Computed values

| Formula | Space group | Case | Theory | Remark | Result |
|---|---|---|---|---|---|
| rhombohedral LaAlO3 | R-3c, rhombohedral | sheared by +3.6% between the [1-100] and [11-20] axes | PBEsol+D3(BJ) | - | CBM effective mass 0.65 mₑ |
| orthorhombic NaSn2Te3 | Immm, orthorhombic | - | PET-OMat-S (machine-learned potential) | - | lowest ω_opt(Γ) (< 0 if imaginary) 42.65 1/cm |
| orthorhombic Cu2HgSnSe2S2 | Fmm2, orthorhombic | - | r2SCAN | - | largest Cu–ligand distance in the first coordination shell 2.434 Å |
| monoclinic Ge6Se5Te | C2/m, monoclinic | - | r2SCAN | - | a-axis length 13.30 Å; b lattice parameter 4.036 Å; unit-cell parameter c 11.55 Å; crystallographic density Dx 5.649 g/cm³; mean nearest-neighbour distance 2.658 Å; ∠(a, c) of the conventional cell 114.7 deg |
| tetragonal BaLaFeTaO6 | I-4, tetragonal | -2.4% strain along [100], no Poisson relaxation | r2SCAN-L | - | electronic DOS in a window of about ±0.2 eV centered on the Fermi energy 0.148 states/eV per atom; spin polarisation of the electronic states near the Fermi level -100 %; max. atomic spin moment ms 3.548 μ_B |
| monoclinic Ni3Ag2PtCu9 | Cm, monoclinic | - | PET-OMat-S (machine-learned potential) | - | lowest ω_opt(Γ) (< 0 if imaginary) 59.05 1/cm |
| Mn2IrO4 | Imma | Imma order with 46% unlike pairs | MACE-MPA-0 (machine-learned potential) | not the ground state | volume 12 Å3/atom |
| FeCoB2 | Amm2 | +1% biaxial strain in the (100) plane | optB86b-vdW | - | net magnetization 0.2 Bohr magnetons per atom |
| trigonal Mn2N | P-31m, trigonal | 120° spin structure | HSE06 | - | net magnetization 0.0 Bohr magnetons per atom |
| tetragonal Sr4MgS5 | I4/mmm, tetragonal | - | PET-OMat-S (machine-learned potential) | - | elastic constant C44 27.82 GPa; Poisson's ratio (Voigt–Reuss–Hill average) 0.229; vL (polycrystal) 5.255 km/s; isotropic aggregate VS 3.117 km/s; Debye temperature from elastic constants 346.1 K |
| ZrSe2 | R-3m | - | PET-OMat-S+D3(BJ) (machine-learned potential) | - | elastic constant C44 7.50 GPa; Poisson's ratio (Voigt–Reuss–Hill average) 0.278 |
| hexagonal SrNbB4 | P6/mmm, hexagonal | - | HSE03 | - | electronic DOS in a window of about ±0.2 eV centered on the Fermi energy 0.257 states/eV per atom |
| orthorhombic CoNi | Pmma, orthorhombic | at 20 gigapascals | PBEsol | - | a-axis length 3.884 Å; b lattice parameter 2.377 Å; unit-cell parameter c 4.185 Å; crystallographic density Dx 10.11 g/cm³; mean nearest-neighbour distance 2.366 Å; shortest Co–neighbor distance in the first coordination shell 2.365 Å |
| tetragonal TaMn2Ga | P4/mmm, tetragonal | - | PBEsol | - | volume 13 Å3/atom |
| monoclinic YAsO4 | P21/c, monoclinic | - | TASK | - | CBM effective mass 0.54 mₑ |
| tetragonal Sc4In2GaN7 | I4mm, tetragonal | uniaxial strain ε = +1.6% along [001] | PBEsol | - | volume 11 Å3/atom |
| rhombohedral MgFeSn2O6 | R3, rhombohedral | - | SevenNet-l3i5 (machine-learned potential) | - | K0 133 GPa |
| orthorhombic In4Co | Ibam, orthorhombic | - | HSE12 | - | calculated bandgap energy 0.0 eV |
| orthorhombic Br | Cmce, orthorhombic | - | r2SCAN+D3(BJ) | - | shear modulus (VRH average) 8.14 GPa; Hill-averaged Young's modulus 20.18 GPa; Poisson's ratio (Voigt–Reuss–Hill average) 0.240 |
| rhombohedral AgTlO2 | R-3m, rhombohedral | - | r2SCAN | - | electronic DOS in a window of about ±0.2 eV centered on the Fermi energy 0.227 states/eV per atom; avg. Fermi velocity vF 2.094 10⁵ m/s; shear modulus (VRH average) 18.98 GPa; Hill-averaged Young's modulus 53.69 GPa; elastic constant C11 128.6 GPa; elastic constant C12 72.56 GPa |
| tetragonal Ba2Pt2Au2BiAsP2 | P4mm, tetragonal | - | SOGGA11 | doubtful | electronic DOS in a window of about ±0.2 eV centered on the Fermi energy 0.309 states/eV per atom |
| Ba2TlNbO6 | R-3 | -0.8% uniaxial strain along [0001] | HSE06 | - | volume 15 Å3/atom |
| KNCO | R3m | - | GW (G0W0 from r2SCAN) | - | calculated smallest valence-to-conduction band gap at the same k-point 8.054 eV |
| orthorhombic Ti5Mg3 | Cmmm, orthorhombic | - | r2SCAN | - | electronic DOS in a window of about ±0.2 eV centered on the Fermi energy 1.363 states/eV per atom |